At the r²SCAN+SOC level, Nb substituting for Al in AlSb (F-43m) (1 in 16) shows a net spin moment of the cell of 2.002 μB, a largest spin moment on one atom of 1.416 μB and a largest orbital moment on one atom, in size of 0.034 μB.
According to r2SCAN, scheelite-type CaMoO4 has an elastic constant C44 of 37.69 GPa, a Poisson's ratio (Hill average) of 0.291, a longitudinal speed of sound in a polycrystal of 5.735 km/s, a transverse speed of sound in a polycrystal of 3.111 km/s and an elastic Debye temperature of 439.4 K. Measurements on it find a C44 of 36.74 GPa (tetragonal, single crystal, 298 K), a Poisson's ratio of 0.291 (293 K, Hill average from single-crystal elastic constants), a longitudinal speed of sound of 5.601 km/s (tetragonal, single crystal, 298 K, Hill average of single-crystal constants, adiabatic, ultrasonic pulse), a transverse speed of sound of 3.06 km/s (293 K, Hill average from single-crystal elastic constants) and a Debye temperature of 432.8 K (298 K, from elastic constants, Hill average from single-crystal elastic constants, ultrasonic pulse).